Simulation summary

When the gas-phase reaction Ga(C2H5)2(OH) + H2O → Ga(C2H5)(OH)2 + C2H6 is calculated with transition-state theory with Eckart tunneling on CCSD(T)//ωB97X-D3(BJ) (remark: the same calculation in ωB97M-V missed its lab check on rates; its basis overbinds saddles with such heavy atoms, so the barrier is probably too low), the log10(k∞/cm³ molecule⁻¹ s⁻¹) at 100 °C is -21.3, the log10(k∞/cm³ molecule⁻¹ s⁻¹) at 200 °C is -19.8, the log10(k∞/cm³ molecule⁻¹ s⁻¹) at 300 °C is -18.7 and the log10(k∞/cm³ molecule⁻¹ s⁻¹) at 400 °C is -17.9.
When the gas-phase abstraction Sc(acac)3 + CH3 → Sc(CH3C(O)CHC(CH2)O)(acac)2 + CH4 (acac: acetylacetonate) is calculated with transition-state theory with Eckart tunneling on PBE0-D3(BJ)//ωB97X-D3(BJ) (remark: not checked against measurements), the log10(k∞/cm³ molecule⁻¹ s⁻¹) at 100 °C is -15.7, the log10(k∞/cm³ molecule⁻¹ s⁻¹) at 200 °C is -15.3, the log10(k∞/cm³ molecule⁻¹ s⁻¹) at 300 °C is -14.9 and the log10(k∞/cm³ molecule⁻¹ s⁻¹) at 400 °C is -14.6.
We ran transition-state theory with Eckart tunneling on r2SCAN-D4//ωB97X-D3(BJ) on the gas-phase reaction GaF3 + PH3 → Ga(PH2)F2 + HF (remark: the same calculation in ωB97M-V missed its lab check on rates) and found that its log10(k∞/cm³ molecule⁻¹ s⁻¹) at 100 °C is -15.6, its log10(k∞/cm³ molecule⁻¹ s⁻¹) at 200 °C is -15.1, its log10(k∞/cm³ molecule⁻¹ s⁻¹) at 300 °C is -14.7 and its log10(k∞/cm³ molecule⁻¹ s⁻¹) at 400 °C is -14.4.
We ran transition-state theory with Eckart tunneling on r2SCAN-D4//ωB97X-D3(BJ) on the gas-phase abstraction Ru(Me-amd)2(CO)2 + OH → Ru(CH3NC(CH2)NCH3)(Me-amd)(CO)2 + H2O (Me-amd: N,N'-dimethylacetamidinate) (remark: not checked against measurements) and found that its log10(k∞/cm³ molecule⁻¹ s⁻¹) at 100 °C is -9.4, its log10(k∞/cm³ molecule⁻¹ s⁻¹) at 200 °C is -9.8, its log10(k∞/cm³ molecule⁻¹ s⁻¹) at 300 °C is -10.3 and its log10(k∞/cm³ molecule⁻¹ s⁻¹) at 400 °C is -10.6.
We ran transition-state theory with Eckart tunneling on r2SCAN-D4//ωB97X-D3(BJ) on the gas-phase silylation MoHCp(CO)3 + SiH4 → MoH(SiH3)(CO)3 + CpH (remark: not checked against measurements; a lower saddle may exist) and found that its log10(k∞/cm³ molecule⁻¹ s⁻¹) at 100 °C is -42.1, its log10(k∞/cm³ molecule⁻¹ s⁻¹) at 200 °C is -35.6, its log10(k∞/cm³ molecule⁻¹ s⁻¹) at 300 °C is -31.6 and its log10(k∞/cm³ molecule⁻¹ s⁻¹) at 400 °C is -28.7.
We ran transition-state theory with Eckart tunneling on ωB97M-V//ωB97X-D3(BJ) on the gas-phase ligand exchange InF3 + Si(CH3)3(N(CH3)2) → In(N(CH3)2)F2 + SiF(CH3)3 (remark: not checked against measurements; overstated, as the saddle lies below the reactants) and found that its log10(k∞/cm³ molecule⁻¹ s⁻¹) at 100 °C is -9.6, its log10(k∞/cm³ molecule⁻¹ s⁻¹) at 200 °C is -9.9, its log10(k∞/cm³ molecule⁻¹ s⁻¹) at 300 °C is -10.8 and its log10(k∞/cm³ molecule⁻¹ s⁻¹) at 400 °C is -11.5.
When the gas-phase ligand-exchange reaction RuHF4 + SiH4 → RuH2F3 + SiH3F is calculated with transition-state theory with Eckart tunneling on PW6B95-D3(BJ)//ωB97X-D3(BJ) (remark: not checked against measurements; needs a change of spin, so may be far slower), the log₁₀(k∞/cm³ molecule⁻¹ s⁻¹) at 100 °C for the quartet pathway is -18.4, the log₁₀(k∞/cm³ molecule⁻¹ s⁻¹) at 200 °C for the quartet pathway is -17.2, the log₁₀(k∞/cm³ molecule⁻¹ s⁻¹) at 300 °C for the quartet pathway is -16.4 and the log₁₀(k∞/cm³ molecule⁻¹ s⁻¹) at 400 °C for the quartet pathway is -15.8.
When gas-phase HBr activation by RhCl3 through oxidative addition to yield RhHBrCl3 is calculated with transition-state theory with Eckart tunneling on ωB97M-V//ωB97X-D3(BJ) (remark: this method missed its lab check on rates; a ground state's spin is unsure; needs a change of spin, so may be far slower; may be far slower at low pressure; a path in another spin may be far faster), the log10(k∞/cm³ molecule⁻¹ s⁻¹) at 100 °C on the triplet surface is -24.0, the log10(k∞/cm³ molecule⁻¹ s⁻¹) at 200 °C on the triplet surface is -21.5, the log10(k∞/cm³ molecule⁻¹ s⁻¹) at 300 °C on the triplet surface is -19.9 and the log10(k∞/cm³ molecule⁻¹ s⁻¹) at 400 °C on the triplet surface is -18.7.
We ran transition-state theory with Eckart tunneling on CCSD(T)//ωB97X-D3(BJ) on the gas-phase ligand-exchange reaction PtHCl(CO)2 + SiH4 → PtH2(CO)2 + SiH3Cl (remark: not checked against measurements; its basis overbinds saddles with such heavy atoms, so the barrier is probably too low) and found that its log10(k∞/cm³ molecule⁻¹ s⁻¹) at 100 °C is -23.3, its log10(k∞/cm³ molecule⁻¹ s⁻¹) at 200 °C is -21.2, its log10(k∞/cm³ molecule⁻¹ s⁻¹) at 300 °C is -19.9 and its log10(k∞/cm³ molecule⁻¹ s⁻¹) at 400 °C is -18.9.
We ran transition-state theory with Eckart tunneling on ωB97M-V//ωB97X-D3(BJ) on the gas-phase oxidative addition IrCp + NH3 → IrH(NH2)Cp (remark: this method missed its lab check on rates; in ωB97M-V at 300 °C it's limited by collisions, so only an upper bound; needs a change of spin, so may be far slower; overstated, as the saddle lies below the reactants; may be far slower at low pressure; strong spin-orbit coupling is left out) and found that its log10(k∞/cm³ molecule⁻¹ s⁻¹) at 100 °C on the triplet surface is -9.3, its log10(k∞/cm³ molecule⁻¹ s⁻¹) at 200 °C on the triplet surface is -9.2, its log10(k∞/cm³ molecule⁻¹ s⁻¹) at 300 °C on the triplet surface is -9.2 and its log10(k∞/cm³ molecule⁻¹ s⁻¹) at 400 °C on the triplet surface is -9.2.
When the gas-phase oxidative addition Ru(CH3)Cp(CO) + CH4 → RuH(CH3)2Cp(CO) is calculated with transition-state theory with Eckart tunneling on PW6B95-D3(BJ)//ωB97X-D3(BJ) (remark: the same calculation in ωB97M-V missed its lab check on rates; one step's saddle wasn't found in DFT; may be far slower at low pressure), the log10(k∞/cm³ molecule⁻¹ s⁻¹) at 100 °C is -17.5, the log10(k∞/cm³ molecule⁻¹ s⁻¹) at 200 °C is -16.7, the log10(k∞/cm³ molecule⁻¹ s⁻¹) at 300 °C is -16.2 and the log10(k∞/cm³ molecule⁻¹ s⁻¹) at 400 °C is -15.8.
When the gas-phase abstraction Al(CH3CH(CH3)O)(CH3)2 + H → Al(CH3CH(CH3)O)(CH2)(CH3) + H2 is calculated with transition-state theory with Eckart tunneling on PBE0-D3(BJ)//ωB97X-D3(BJ), the log10(k∞/cm³ molecule⁻¹ s⁻¹) at 100 °C is -13.6, the log10(k∞/cm³ molecule⁻¹ s⁻¹) at 200 °C is -13.1, the log10(k∞/cm³ molecule⁻¹ s⁻¹) at 300 °C is -12.7 and the log10(k∞/cm³ molecule⁻¹ s⁻¹) at 400 °C is -12.4.